First-principles data

At the r2SCAN with spin–orbit coupling level, monoclinic Ge2N6Sr5 [C2/c, #15] shows a valence-band spin splitting Δv of 0.00 meV, a valence-band linear Rashba/Dresselhaus spin-splitting coefficient of 0.00 eV Å, a conduction band spin-splitting energy of 0.00 meV and a conduction-band spin-splitting coefficient α of 0.00 eV Å.
According to r2SCAN with spin–orbit coupling, triclinic C18H30N12NiO8S6 [P-1, #2] has a valence-band spin splitting Δv of 0.00 meV, a valence-band linear Rashba/Dresselhaus spin-splitting coefficient of 0.00 eV Å, a conduction band spin-splitting energy of 0.00 meV and a conduction-band spin-splitting coefficient α of 0.00 eV Å.